Simulation summary

BaPdF4 (space group I4/mcm) by r²SCAN => field gradient Vzz (Ba) 9.64 ×10²¹ V/m², field gradient's asymmetry (Ba) 0.00, quadrupole coupling size (Ba) 55.0 MHz, highest NQR line (Ba) 27.5 MHz, field gradient Vzz (F) 13.6 ×10²¹ V/m², field gradient's asymmetry (F) 0.18
Sr₄Rh₂Ga₃ (space group C2/m) by r²SCAN => field gradient Vzz (Rh) -7.70 ×10²¹ V/m², field gradient's asymmetry (Rh) 0.66
Sr3CoMn2O9 (space group C2/m) by r²SCAN+U => field gradient Vzz (Co) 19.4 ×10²¹ V/m², field gradient's asymmetry (Co) 0.17, quadrupole coupling size (Co) 197 MHz, highest NQR line (Co) 42.1 MHz, field gradient Vzz (Mn) -0.53 ×10²¹ V/m², field gradient's asymmetry (Mn) 0.28
IrSF (space group P3m1) by HSE06 => calculated least direct gap 3.16 eV, calculated band gap with spin-orbit coupling 1.90 eV, calculated least direct gap with spin-orbit coupling 2.64 eV
ScPtZn (space group Cmcm) by r²SCAN => unscreened plasma energy of free electrons 4.96 eV, least unscreened plasma energy over polarisations 3.85 eV, lowest plasmon 13.17 eV, plasmonic quality −ε1/ε2 at 633 nm 0.32, sunlight absorbed by an opaque piece 42 %, daylight through a 10 nm film 38 %
C11H10O5 (space group P21) by r²SCAN+rVV10 shifted to the HSE06 gap => onset of direct absorption at 1 per μm 4.27 eV, calculated onset above band gap 0.03 eV, onset of direct absorption at 10 per μm 4.28 eV, direct absorption at 589 nm 0.00 per μm, efficiency of an ideal solar cell 0.5 μm thick by direct absorption 0.0 %
Hf2CoPt (space group Cmcm) by r²SCAN => density 14.5 g/cm³
La₂Co₂Ni (space group C2/m) by r²SCAN => resistivity times mean free path along worst axis 41.9 ×10⁻¹⁶ Ω m²